- isolated slab with 4 metal-atom layers built from bulk ferroelectric Pca21 HfO2 in the (010) orientation, polar axis: c, in-plane lattice: relaxed, reference area: as cut, adsorbates: none: r²SCAN+rVV10 (remark: not checked against measurements) mean effective coordination number CN_eff for cation plane 1 from the top surface and its counterpart from the bottom surface 5.4, mean effective coordination number CN_eff for cation plane 2 from the top surface and its counterpart from the bottom surface 6.8
- unsupported (110) nanosheet comprising 8 cationic layers of m-Hf0.5Zr0.5O2 (P21/c), Hf/Zr/Hf/Zr plane sequence, 1 O replaced per side per 38 Å² cell, with 2 F for every O removed: r²SCAN+rVV10 (remark: not checked against measurements) effective co-ordination number of cation layer 1, counting inwards from the face whose vacuum level is higher 5.8, effective co-ordination number of cation layer 2, counting inwards from the face whose vacuum level is higher 6.7, effective co-ordination number of cation layer 3, counting inwards from the face whose vacuum level is higher 6.7, effective co-ordination number of cation layer 4, counting inwards from the face whose vacuum level is higher 6.7, effective co-ordination number of cation layer 5, counting inwards from the face whose vacuum level is higher 6.7, effective co-ordination number of cation layer 6, counting inwards from the face whose vacuum level is higher 6.7
- a free-standing (111) film of 5 cation layers cut from polar orthorhombic (Pca21) ZrO2, polar axis c, with 1 × (Cl⁻ added on the positive face and H⁺ added on the negative face) per 46 Å² cell: r²SCAN+rVV10 (remark: not checked against measurements) layer-resolved ECoN, cation layer 1 from the positive (P+) polar surface 6.0, layer-resolved ECoN, cation layer 2 from the positive (P+) polar surface 6.7, layer-resolved ECoN, cation layer 3 from the positive (P+) polar surface 6.8, layer-resolved ECoN, cation layer 4 from the positive (P+) polar surface 6.7, layer-resolved ECoN, cation layer 5 from the positive (P+) polar surface 5.8